compound & symmetry & system & functional & remark & result \\
\hline
Si$_{2}$ON$_{2}$ & Cmc2$_{1}$ & niobium dopant on a silicon site & r2SCAN with HSE06 band edges & this method missed its lab check & highest stable charge 1 e \\
2H-MoS2 & P63/mmc & Zr on Mo's site & r2SCAN+rVV10 with HSE06 band edges & - & highest stable charge 0.00 e; lowest stable charge -2 e \\
c-BP & - & zirconium dopant on a boron site & DD-RSH-CAM & this method missed its lab check & highest stable charge 1 e; lowest stable charge 0.00 e \\
zinc-blende GaP & F$\bar{4}$3m & sodium dopant on a gallium site & r2SCAN with HSE06 band edges & - & highest stable charge 0.00 e; lowest stable charge -2 e \\